First-principles data

## NiGaO₃ (space group R3̄)
PBEsol results
magnetic moment: 0.20 μB/atom

## La2Se3 (space group P21/m), Te substituting for Se (4-fold site), 1 in 24
HSE06 results
theoretical widest gap near the Fermi level: 1.311 eV
theoretical gap between filled and empty levels: 1.311 eV
measured: undoped La2Se3 (I-43d): band gap = 2.3 eV

## Y₃NiSn₅ (space group P6̄2m), (101̄0)-oriented surface, 19.9 Å film
PBEsol results
surface energy: 0.64 J/m2

## La2Au4Ag3 (space group Fmmm), (001) surface, 7.2 Å film
HSE12 results
remark: doubtful
density of states within about 0.2 eV of the Fermi level: 0.359 states/eV per atom

## Sc₅Sb₄Te (space group I4/m), (001)-oriented surface, 8.7 Å film
HSE06 results
remark: doubtful: it includes the strain energy of another functional's geometry
surface energy: 0.55 J/m2

## Fe₂Pd₃Ni (space group C2/m), (100)-oriented surface, 3.9 Å film
PBEsol results
work function: 4.39 eV

## K₂Ca₂PAs (space group P4mm), As-site Si (Si_As), 1 in 4
HSE06 results
remark: doubtful: it includes the strain energy of another functional's geometry
substitution energy: 3.28 eV

## CaAu2Al (space group Cmcm)
r2SCAN results
lattice constant a: 4.459 Å
lattice constant b: 7.734 Å
lattice constant c: 9.660 Å
density: 9.190 g/cm³
mean distance to the nearest neighbour: 2.775 Å
mean distance from Ca to its 8 nearest neighbours: 3.101 Å

## Zr₂IrZn (space group P2₁/m), (010)-oriented surface, 6.5 Å film
optB88-vdW results
remark: doubtful: it includes the strain energy of another functional's geometry
surface energy: 2.11 J/m2

## HfTi₄C₂N₃ (space group I4mm), Hf-site Nb (Nb_Hf), 1 in 5
HSE06 results
density of states within about 0.4 eV of the Fermi level: 0.247 states/eV per atom

## MnCrF₅ (space group C2/c), Mn-site Ga (Ga_Mn), 1 in 4
HSE06 results
theoretical gap between filled and empty levels: 1.570 eV
net spin moment of the cell: 28 μB
largest spin moment on one atom: 4.392 μB

## LaYPt₂ (space group Amm2), (010)-oriented surface, 5.7 Å film
HISS results
remark: doubtful: it includes the strain energy of another functional's geometry
surface energy: 1.30 J/m2

## Cr₂HfVN₄ (space group R3m), (112̄0)-oriented surface, 4.5 Å film
r2SCAN results
remark: doubtful
ionization potential: 3.83 eV

## HgGeSb2 (space group I-42d), (110) surface, 4.5 Å film
HSE06 results
remark: doubtful: it includes the strain energy of another functional's geometry
surface energy: 0.33 J/m2

## Zr₆TeSSe₁₀ (space group P1)
r2SCAN+rVV10 results
density: 5.291 g/cm³
mean distance to the nearest neighbour: 2.669 Å
lattice constant a: 7.331 Å
lattice constant b: 7.595 Å
lattice constant c: 9.835 Å
mean distance from S to its 3 nearest neighbours: 2.567 Å

## CaC₄O₄ (calcium squarate) (space group I4₁/amd), neutral C vacancy defect (v_C) (2-fold site), 36-atom cell, from the pure elements
vdW-DF results
remark: doubtful: it includes the strain energy of another functional's geometry
formation energy: 0.92 eV

## Zr₅Mo (space group P4/mmm), (101)-oriented surface, 12.7 Å film
PBEsol results
remark: doubtful: the cells may differ in a second way, such as a distortion that only some of them made, so their differences needn't come from the stated change
work function: 3.45 eV

## Zr₂TaGe₆ (space group C222), (001)-oriented surface, 20.8 Å film
r2SCAN results
surface energy: 1.56 J/m2

## Hg₂ZnSeTe₂ (space group P3m1), neutral Hg vacancy defect (v_Hg) (next to 1 Se and 3 Te), 24-atom cell, from the pure elements
r2SCAN results
remark: doubtful
formation energy: 1.16 eV

## TlFeF₆ (space group R3̄), neutral F interstitial (Fᵢ), 32-atom cell
HSE06 results
remark: doubtful
theoretical widest gap near the Fermi level: 1.870 eV

## HfTaTe (space group P4/nmm)
HSE06+D3(BJ) results
volume: 21.1 Å³/atom

## Ag2GeS2Se (space group Cmc21), (100) surface, 17.7 Å film
r2SCAN+D3(BJ) results
ionization potential: 5.67 eV

## Y₅Pd₂Ag (space group Fmmm), neutral Y vacancy defect (v_Y) (3-fold site), 32-atom cell, from the pure elements
HSE06 results
remark: doubtful: it includes the strain energy of another functional's geometry
formation energy: 1.84 eV

## Ti₂WMoC₄ (space group C2/m), (010)-oriented surface, 6.1 Å film
SevenNet-l3i5 (machine-learned potential) results
surface energy: 2.66 J/m2